DFT results

Crystal  Space group  System  Method  Remark  Result
Mg4Pt2Ag  R-3m  -  TM  -  density of states within about 0.2 eV of the Fermi level 0.361 states/eV per atom
CdCl2-type CdBr2  R-3m  two-dimensional crystal, 1-layer  DFT (LDA)  -  ionization energy 7.38 eV
CaIn6Ga  P4/mmm  -  DFT (r2SCAN)  -  density of states within about 0.4 eV of the Fermi level 0.416 states/eV per atom
InSbSnS  R3m  -  DFT (r2SCAN)  -  volume 30.9 Å³ per atom
Zr6RhAl2  P-62m  neutral Al vacancy, 27-atom cell, from the pure elements  hybrid DFT (HSE06)  doubtful: it includes the strain energy of another functional's geometry  formation energy 3.12 eV
SrMgZn2F8  Cmmm  -  DFT-PBEsol  -  calculated band gap 4.72 eV
Cs3Rb3Bi2  P3m1  (11-20) surface, 16.1 Å film  DFT-PBEsol  -  surface energy 0.20 J/m²
La3Bi7(010)  Cmmm  d_slab = 13.1 Å  DFT (r2SCAN)  -  surface energy 0.51 J/m²
C40 VSi2  P6222  (11-20) surface, 9.8 Å film  rev-vdW-DF2  -  density of states within about 0.2 eV of the Fermi level 0.692 states/eV per atom
TaTi3C4  Pm-3m  neutral C_i, 32-site supercell, all Δμ = 0 relative to the elemental phases  WC  doubtful: it includes the strain energy of another functional's geometry  formation energy 3.61 eV
Cd3Zn4Te7  P1  -  DFT (r2SCAN)  -  lattice constant a 4.440 Å; lattice constant b 7.708 Å; lattice constant c 13.43 Å
LaTi2Ga4  I4/mmm  -  PET-MAD-S 1.6 (machine-learned potential)  -  shear modulus (Hill average) 43.66 GPa; Young's modulus (Hill average) 110.8 GPa; elastic constant C11 150.8 GPa; elastic constant C12 56.02 GPa; elastic constant C13 51.92 GPa; elastic constant C33 107.9 GPa